Simulation summary

| compound | symmetry | functional | result |
|---|---|---|---|
| F₆InNaPd | P-31c | r2SCAN | effective hole mass parallel to the ab plane 34 mₑ |
| beta-glycine (C2H5O2N) | P21 | r2SCAN+rVV10 | m* of holes at 4° from the c-axis 1.7 mₑ; m* of holes at 4° from the normal to (100) 11 mₑ; mh* along b 19 mₑ |
| K3Na3N2O8 | Pbcn | r2SCAN | effective mass of holes in the a direction 11 mₑ; mh* along b 12 mₑ; c-axis hole effective mass 14 mₑ |
| TeBr4 | C2/c | r2SCAN+rVV10 | m* of holes at 7° from the c-axis 2.1 mₑ; mh* along b 4.2 mₑ; m* of holes at 7° from the normal to (100) 7.7 mₑ |
| Sn4(C2O4)(PO4)2 | P21/c | r2SCAN | hole mass mh at 17 degrees from [10−1] 1.4 mₑ; mh* along b 2.2 mₑ; m* of holes at 28° from the normal to (100) 3.0 mₑ |